Simulation summary

titanium disilicide in Cmcm, No. 63, random distribution of interstitial oxygen, N_defects/N_sites = 3.0/100
functional: GGA-PBEsol
shortest O–O distance: 2.39 Å
shortest O–Ti distance: 2.00 Å
shortest O–Si distance: 1.66 Å
shortest Ti–Ti distance: 3.22 Å
shortest Ti–Si distance: 2.38 Å
shortest Si–Si distance: 2.38 Å

the gas-phase reaction ZnCl2(NHMe2) → ZnCl2 + HNMe2
functional: a collision-limit estimate on PBE0-D3(BJ)
remark: not checked against measurements
log10 of the upper limit to the high-pressure-limit rate constant (s⁻¹) at 200 °C: 6.0
log10 of the upper limit to the high-pressure-limit rate constant (s⁻¹) at 300 °C: 8.0
log10 of the upper limit to the high-pressure-limit rate constant (s⁻¹) at 400 °C: 9.3

amorphous Ta2O5 with 4.7 OH per nm², reaction O-H* + Hf(NMe2)4 → O-Hf(NMe2)3* + HNMe2 (Hf(NMe2)4 = tetrakis(dimethylamido)hafnium) at a full inhibitor layer of aniline (bound by aniline + OH* → C6H6N* + H2O; 3.9 per nm²), less one molecule per cell,, 1.27 nm² cell, gas at 10 Pa
functional: transition-state theory on HSE06-D3(BJ)//r2SCAN+rVV10
remark: not checked against measurements; from a constrained structure, not a true saddle; one patch of a glass that a learned potential made; the slab has a lower form; the top may be a constrained point on the way into the layer; with estimated vibrations
log10 of the site-normalised net rate (s⁻¹) at 150 °C, parallel reactions not considered: -1.6
log10 of the site-normalised net rate (s⁻¹) at 250 °C, parallel reactions not considered: -2.6
log10 of the site-normalised net rate (s⁻¹) at 350 °C, parallel reactions not considered: -3.3

the gas-phase reaction Fe(CO)4(NCMe) → Fe(CO)4 + MeCN, NCMe: acetonitrile
functional: a collision-limit estimate on ωB97M(2)//PBE0-D3(BJ)
remark: not checked against measurements; far from the other functionals; a ground state's spin is unsure
log10 of the upper limit to the high-pressure-limit rate constant (s⁻¹) at 200 °C: -0.7
log10 of the upper limit to the high-pressure-limit rate constant (s⁻¹) at 300 °C: 2.8
log10 of the upper limit to the high-pressure-limit rate constant (s⁻¹) at 400 °C: 5.2

Si(110) with adsorbed H covering the rest of the surface, band of the scissor of SbH2 bonded to Si (one mode per cell) at the reacting site after the step SbH3(g) → SbH2* + H* (at two bonded surface atoms (bare Si and bare Si)), 1.3 nm² per periodic cell
functional: GGA-PBEsol
remark: the product may have lower forms
harmonic vibrational wavenumber ν̃: 767 1/cm

the gas-phase dissociation TiH2Cl⁺ (rearranged) → TiH2⁺ (rearranged) + Cl
functional: ωB97M-V//ωB97X-D3(BJ)
remark: not checked against measurements; unsure, as CCSD(T) disagrees
dissociation energy at 0 K: 4.14 eV

gaseous NiCl2(C2H4), name: dichloro(ethylene)nickel
functional: B2GP-PLYP-D3(BJ)//ωB97X-D3(BJ)
remark: not checked against measurements
vertical electron affinity: 2.98 eV

β-ZrF4(100) surface, reaction Zr* + F* + CH4(g) → Zr(CH3)* + HF(g) at a top Zr atom (originally bonded to 6 F), 1.54 nm² slab cell
functional: rev-vdW-DF2//r2SCAN+rVV10
remark: not checked against measurements
reaction energy for uptake of the ligand: 2.39 eV

clean (0001) facet of Ru, reaction NiCp2 → C10H9Ni* + H* (by C-H scission; NiCp2 = bis(cyclopentadienyl)nickel), 1.01 nm² supercell, gas pressure 10 Pa
functional: transition-state theory on optB88-vdW//r2SCAN+rVV10
remark: r2SCAN+rVV10 missed its lab check on sticking probabilities; crowded by its periodic images
log10(k_−1/s⁻¹) for the reverse step at 250 °C: 6.9
log10 γ (γ = reaction probability per collision) at 250 °C: 0.0

amorphous Si3N4 with 4.3 NH2 and 4.3 NH per nm², reaction [C2H3O2]* + Ru(EtCp)(NC4H4) → EtCp* + [C2H3O2]Ru(NC4H4) (Ru(EtCp)(NC4H4) = (ethylcyclopentadienyl)(pyrrolyl)ruthenium) at a full inhibitor layer of acetic acid (bound by AcOH + NH2* → C2H3O2* + NH3; 4.3 per nm²), less one molecule per cell,, 1.16 nm² cell, gas at 10 Pa
functional: transition-state theory on r2SCAN+rVV10
remark: not checked against measurements; from a constrained structure, not a true saddle; its edge-sharing tetrahedra may be unusually reactive; one patch of a glass that a learned potential made; the slab has a lower form; with estimated vibrations
log10(ν / s⁻¹) of the reaction out of the adsorbed state at 250 °C: 12.2
log10 of the first-order rate constant for reaction of the adsorbed species, in s⁻¹, at 250 °C: -38.2

surface-hydroxylated (0001) α-Al2O3 (areal density of bridging OH = 15.3 nm⁻²), Al atom (in C3H9Al, which has no bond to the surface; bonded to 3 C) of the adsorbed product of the step O-SiMe3* + Al2Me6 → O-Al2Me5* + SiMe4 (earlier: SiMe3(NMe2) binds at O-H and loses NMe2 as HNMe2), surface coverage 0.73 nm⁻²
functional: HSE06 ΔSCF on r2SCAN+rVV10 geometries
remark: its lab check passed, but had no case like this; the product may have lower forms
Al 2p3/2 core-level shift with respect to the substrate line: -0.21 eV

SiH4 adsorbed on Ni/Si-terminated NiSi(111) precovered with 1.9 (Cp) per nm², 1.54 nm² cell
functional: rev-vdW-DF2
remark: this method missed its lab check on clean surfaces
adsorption energy, with more negative values meaning stronger binding: -0.27 eV